Computed values

Calculations on Bi$_{6}$NpO$_{12}$ in R-3 with r2SCAN+rVV10 yield a phonon mean-free-path at a normalised accumulated thermal conductivity of 0.5 at 300 K (Peierls–Boltzmann equation, r²SCAN) of 26.5 nm, a four-phonon scattering fraction for heat-carrying modes at 300 K from the Boltzmann transport equation with r2SCAN of 10.7 % and a r2SCAN lattice thermal conductivity for 50 nm grains normalized to the bulk value at 300 K of 68.1 %.
Calculations on Cs$_{10}$Mo$_{6}$N$_{15}$ in R-3c with r2SCAN yield a phonon mean-free-path at a normalised accumulated thermal conductivity of 0.5 at 300 K (Peierls–Boltzmann equation, r²SCAN) of 2.1 nm and a four-phonon scattering fraction for heat-carrying modes at 300 K from the Boltzmann transport equation with r2SCAN of 18.3 %.
With r2SCAN, we obtain for Ac$_{6}$IrO$_{12}$ in R-3 a phonon mean-free-path at a normalised accumulated thermal conductivity of 0.5 at 300 K (Peierls–Boltzmann equation, r²SCAN) of 43.0 nm and a four-phonon scattering fraction for heat-carrying modes at 300 K from the Boltzmann transport equation with r2SCAN of 4.7 %.
Calculations on Sc$_{2}$SiTe in R-3m with r2SCAN yield a phonon mean-free-path at a normalised accumulated thermal conductivity of 0.5 at 300 K (Peierls–Boltzmann equation, r²SCAN) of 34.3 nm, a four-phonon scattering fraction for heat-carrying modes at 300 K from the Boltzmann transport equation with r2SCAN of 7.0 % and a lattice thermal conductivity enhancement on isotopic purification at 300 K (r2SCAN) of 4.2 %.